* CHCC(a) → CH(a) + C2(a) on the ruthenium (0001) surface: rev-vdW-DF2 C–C distance at the transition state (breaking bond) 2.40 angstrom, absolute value of the transition-state imaginary frequency, frozen slab 201 1/cm, q$_{Bader}$(ads) at the TS -1.25 e, zero-point energy correction to the forward activation energy -0.05 eV
* c-[C(CH$_2$CH$_3$)(O)CHCHCHCH]* → CH$_3$CH$_2$C(O)CHCHCHCH* on Mo(110): rev-vdW-DF2 C–C distance at the transition state (breaking bond) 1.99 angstrom, absolute value of the transition-state imaginary frequency, frozen slab 325 1/cm, q$_{Bader}$(ads) at the TS -1.81 e, zero-point energy correction to the forward activation energy -0.09 eV
* the reaction CH2CHCHCO* → CH2CHCH* + CO* on Ir(211): rev-vdW-DF2 (remark: the saddle is mainly another motion than the bond's breaking) C–C distance at the transition state (breaking bond) 1.53 angstrom, absolute value of the transition-state imaginary frequency, frozen slab 32 1/cm, q$_{Bader}$(ads) at the TS -0.28 e, zero-point energy correction to the forward activation energy -0.01 eV
* the reaction CH3C* → CH3* + C* on Co(0001): rev-vdW-DF2 C–C distance at the transition state (breaking bond) 2.09 angstrom, absolute value of the transition-state imaginary frequency, frozen slab 346 1/cm, q$_{Bader}$(ads) at the TS -0.63 e, zero-point energy correction to the forward activation energy -0.07 eV
* the reaction C2H2* → 2 CH* on Ni/Si-terminated NiSi(111): rev-vdW-DF2 C–C distance at the transition state (breaking bond) 2.11 angstrom, absolute value of the transition-state imaginary frequency, frozen slab 358 1/cm, q$_{Bader}$(ads) at the TS -2.56 e, zero-point energy correction to the forward activation energy -0.08 eV
* breakdown of CH$_2$C already adsorbed on copper (111) into CH$_2$* and adsorbed C: rev-vdW-DF2 C–C distance at the transition state (breaking bond) 2.38 angstrom, absolute value of the transition-state imaginary frequency, frozen slab 22 1/cm, q$_{Bader}$(ads) at the TS -0.91 e, zero-point energy correction to the forward activation energy -0.08 eV
* decomposition of adsorbed CCHCHCCHC to adsorbed CHCCHCHC and adsorbed atomic carbon over the Si-terminated (021) surface of C49-phase TiSi$_2$ (lattice constants a < c < b): rev-vdW-DF2 C–C distance at the transition state (breaking bond) 2.14 angstrom, absolute value of the transition-state imaginary frequency, frozen slab 376 1/cm, q$_{Bader}$(ads) at the TS -5.28 e, zero-point energy correction to the forward activation energy -0.11 eV
* CHCHCH* → C$_2$H$_2$* + CH* on Si-terminated NiSi$_2$(111): rev-vdW-DF2 C–C distance at the transition state (breaking bond) 2.38 angstrom, absolute value of the transition-state imaginary frequency, frozen slab 316 1/cm, q$_{Bader}$(ads) at the TS -2.39 e, zero-point energy correction to the forward activation energy -0.12 eV